DFT results

Ga$_{3}$AsSb$_{2}$ (space group I-4m2), neutral Sb antisite on the Ga site (next to 4 Sb), calculated in a cell of 30 atoms; PBEsol+D3; computed highest occupied to lowest unoccupied eigenvalue gap: 0.000 eV
SiGe (space group P3m1), neutral Ge vacancy (site 1 of 3), +1.5% biaxial strain in the (0001) plane (cubic {111}), 24-atom supercell; DFT-HSE06 (remark: doubtful: the step to a band edge, which was taken from another method's bands, may not hold here); computed highest occupied to lowest unoccupied eigenvalue gap: 0.000 eV
HfWO5 (space group Pmma), neutral Hf vacancy, 28-atom cell; DFT-PBEsol; computed highest occupied to lowest unoccupied eigenvalue gap: 0.000 eV
γ-Si3N4 (space group Fd-3m), Bi substituting for Si (6-fold site), 1 in 12; GFN1-xTB (tight binding); computed highest occupied to lowest unoccupied eigenvalue gap: 0.000 eV
WMoS$_{3}$Se (space group P3m1), neutral S antisite on the Mo site, calculated in a cell of 24 atoms; DFT-HSE06 (remark: doubtful: the step to a band edge, which was taken from another method's bands, may not hold here); computed highest occupied to lowest unoccupied eigenvalue gap: 0.000 eV
In$_{2}$Ga$_{3}$AlN$_{6}$ (space group P3m1), neutral Ga vacancy (site 1 of 3), calculated in a cell of 36 atoms; B3LYP (remark: doubtful: the moment doesn't fit the electron count, so bands are partly filled on this k-mesh); computed highest occupied to lowest unoccupied eigenvalue gap: 0.000 eV; net spin magnetic moment per cell: 2 μB; largest local spin magnetic moment μ$_{spin}$: 0.554 μB
SnGeSSe3 (space group P3m1); vdW-DF2; computed highest occupied to lowest unoccupied eigenvalue gap: 0.152 eV
Zr$_{3}$Si$_{3}$N$_{8}$ (space group R3), neutral interstitial N, calculated in a cell of 28 atoms; r2SCAN0; computed highest occupied to lowest unoccupied eigenvalue gap: 0.000 eV
CsK$_{3}$Hg$_{4}$Sb$_{4}$ (space group P2/m), In incorporated on the Hg sublattice (site 1 of 2), with 12.5% indium; DFT-PBEsol; computed highest occupied to lowest unoccupied eigenvalue gap: 0.000 eV
Sn4S5Se2Te (space group Cm), As substituting for Se, 1 in 4; HSE03; computed highest occupied to lowest unoccupied eigenvalue gap: 0.000 eV
wurtzite cadmium monoxide, neutral interstitial Cd, calculated in a cell of 36 atoms; DFT-PBEsol; computed highest occupied to lowest unoccupied eigenvalue gap: 0.000 eV
K2Sn2O3 (space group I213), In substituting for Sn, 1 in 8; DFT-PBEsol; computed highest occupied to lowest unoccupied eigenvalue gap: 0.000 eV
PbSnSSe (space group R3m), Bi incorporated on the Pb sublattice, 1-in-7 replacement; DFT-r2SCAN; computed highest occupied to lowest unoccupied eigenvalue gap: 0.000 eV
Ta$_{2}$O$_{5}$ (ditantalum pentoxide) (space group Pmmn), N incorporated on the O sublattice (site 2 of 3), with 10% nitrogen; r2SCANh (remark: doubtful: the run may have ended in a false, metastable or unconverged electronic or spin state); computed highest occupied to lowest unoccupied eigenvalue gap: 0.000 eV; net spin magnetic moment per cell: 1 μB; largest local spin magnetic moment μ$_{spin}$: 0.623 μB
In$_{3}$P$_{2}$Sb (space group P3m1), neutral In vacancy (next to 3 P and 1 Sb), +2% biaxial strain in the (0001) plane (cubic {111}), 24-atom supercell; DFT-PBE; computed highest occupied to lowest unoccupied eigenvalue gap: 0.000 eV
WCrSe$_{4}$ (space group P-6m2), neutral Cr vacancy, calculated in a cell of 24 atoms; DFT-PBE (remark: doubtful: the moment doesn't fit the electron count, so bands are partly filled on this k-mesh); computed highest occupied to lowest unoccupied eigenvalue gap: 0.000 eV